DFT results

formula & space group & functional & electron MFP at 300 K from r²SCAN [nm] \\
\hline
Sc3Ir3SnP2 & P-62m & phonons alone in r2SCAN, at 300 K & 6.0 \\
RbCu2Te2 & I4/mmm & phonons alone in r2SCAN, at 300 K & 8.0 \\
HoNiSi3 & Cmmm & phonons alone in r2SCAN, at 300 K & 8.4 \\
LaCu2Si2 & I4/mmm & phonons alone in r2SCAN, at 300 K & 12.6 \\
ZrCuGa2 & P4/mmm & phonons alone in r2SCAN, at 300 K & 9.5 \\
Li2Ni4GeSi & P4/mmm & phonons alone in r2SCAN, at 300 K & 11.1 \\
AcNi4Ge & P-6m2 & phonons alone in r2SCAN, at 300 K & 7.4 \\
LuHfC2 & R-3m & phonons alone in r2SCAN, at 300 K & 11.0 \\
MgPd2Ga & Fm-3m & phonons alone in r2SCAN, at 300 K & 11.2 \\
Mg3CuAl3Si2 & P-62m & phonons alone in r2SCAN, at 300 K & 10.0 \\
Sr2RhH2 & I4/mmm & phonons alone in r2SCAN, at 300 K & 10.4 \\
Ti2ReIr & Fm-3m & phonons alone in r2SCAN, at 300 K & 47.4 \\
LaTiGe3 & P6_3/mmc & phonons alone in r2SCAN, at 300 K & 13.0 \\
KAlSi & P4/nmm & phonons alone in r2SCAN, at 300 K & 8.3 \\
LiMgPtAl & F-43m & phonons alone in r2SCAN, at 300 K & 15.8 \\
HfReBeB & Amm2 & phonons alone in r2SCAN, at 300 K & 21.4 \\
Zr2S & P6_3/mmc & phonons alone in r2SCAN, at 300 K & 5.5 \\
HfTi2Ru3 & P4/mmm & phonons alone in r2SCAN, at 300 K & 36.5 \\
LuPd2Au & I-4m2 & phonons alone in r2SCAN, at 300 K & 23.9 \\
Li2PdP & R3m & phonons alone in r2SCAN, at 300 K & 5.9 \\
TiTc2Si6 & I4/mmm & phonons alone in r2SCAN, at 300 K & 4.1 \\
Sc2O & I4_1/amd & phonons alone in r2SCAN, at 300 K & 5.2 \\
Zr2InC MAX phase & P63/mmc & phonons alone in r2SCAN, at 300 K & 14.3 \\
SrPdAg4 & P-6m2 & phonons alone in r2SCAN, at 300 K & 22.7 \\